DFT-r2SCAN predicts that a Zn atom (bonded to 4 O; 3.02 Å from the defect) at interstitial H (charge +1; as a hydroxyl; nearest metals In at 2.8 Å, Zn at 2.9 Å, In at 3.0 Å, Zn at 3.0 Å and In at 3.1 Å) in a-InGaZnO4 at a low density of 5.24 g/cm³ (remark: not checked against measurements; a learned potential made the glass; includes a lasting rearrangement of the glass; without the cell's charged background, about 0.2 eV higher per unit of positive charge; with the core hole its sign may differ) has an initial-state Zn 1s binding-energy shift (relative to its element's mean in the defect-free film) of -0.09 eV and an initial-state Zn 1s binding-energy shift (relative to the same atom without the defect) of 0.29 eV.